First-principles data

At the DFT-PBEsol level, GeSiN$_2$O (space group Cm) ((001)-plane biaxial strain: -3.6%, cell clamped out of plane) (remark: doubtful) shows a shortest distance from Ge to its first shell of neighbours of 1.764 Å.
At the DFT-PBE level, MgGeN2 (space group P3m1) (+1.6% uniaxial strain along [0001], other dimensions held) (remark: doubtful) shows a shortest distance from Ge to its first shell of neighbours of 1.792 Å and a longest distance from Ge to its first shell of neighbours of 1.792 Å.
At the DFT-PBEsol level, Y2HfGeO7 (space group Cm) shows a shortest distance from Ge to its first shell of neighbours of 1.748 Å and a longest distance from Ge to its first shell of neighbours of 1.799 Å.
According to rev-vdW-DF2, ordered Sn$_{0.25}$Ge$_{0.75}$S$_{0.25}$Se$_{0.75}$ (space group Pm) has a shortest distance from Ge to its first shell of neighbours of 2.413 Å and a longest distance from Ge to its first shell of neighbours of 2.641 Å.
At the DFT (LDA) level, ordered Ge$_{0.5}$Si$_{2.5}$N$_4$ (space group Pm) shows a shortest distance from Ge to its first shell of neighbours of 1.791 Å and a longest distance from Ge to its first shell of neighbours of 1.824 Å.
According to DFT-PBEsol, ordered Sn$_{0.5}$Ge$_{0.5}$O$_2$ (space group P2$_1$/c) has a shortest distance from Ge to its first shell of neighbours of 1.861 Å and a longest distance from Ge to its first shell of neighbours of 1.977 Å.
According to DFT-PBE, Sn$_3$Si$_2$GeO$_{12}$ (space group P2) has a shortest distance from Ge to its first shell of neighbours of 1.767 Å and a longest distance from Ge to its first shell of neighbours of 1.784 Å.
At the DFT-PBE level, Si$_2$GeO$_6$ (space group C2) (ε = +1.5% along [100], all other strain components zero) (remark: doubtful) shows a shortest distance from Ge to its first shell of neighbours of 1.753 Å and a longest distance from Ge to its first shell of neighbours of 1.755 Å.